Ba4CoCuO6 in C2/m, no. 12 by HISS → magnetic moment 0.17 μB per atom
Cd2Pb3S3Se2 in Imm2, no. 44 by HSE06 → calculated band gap 1.62 eV
LaPdAs in I41md, no. 109 by HSE06 → density of states within about 0.2 eV of the Fermi level 0.262 states/eV per atom, shear modulus (Hill average) 37.67 GPa, Young's modulus (Hill average) 100.5 GPa, elastic constant C11 161.6 GPa, elastic constant C12 61.34 GPa, elastic constant C13 69.06 GPa
TaNbMo8 in Cmmm, no. 65, +2% biaxial strain in the (001) plane, other dimensions held by r2SCAN (remark: without LO-TO splitting) → highest zone-center phonon 254 cm⁻¹
BaAlGa2Si in I4mm by HSE06 → bulk modulus 58 GPa
In2Ga2AlAs3P2 in Cm by r2SCAN → mean distance from P to its 4 nearest neighbours 2.459 Å, mean distance from As to its 4 nearest neighbours 2.521 Å
ScAlO3 in R-3, no. 148 by TM (remark: doubtful) → hole mass (harmonic mean over directions) 2.026 m_e
B19 WIr, +0.8% biaxial strain in the (001) plane by r2SCAN → longest distance from W to its first shell of neighbours 2.798 Å, strain normal to the (001) plane -0.502 %